Simulation summary

DFT-LDA run on Sb3GaSeS3Te2 (Cm) (remark: doubtful: it includes the strain energy of another functional's geometry) finished: mixing enthalpy with respect to Cm Sb3GaSe4Te2 and Cm Sb3GaS4Te2 = 12.76 meV/atom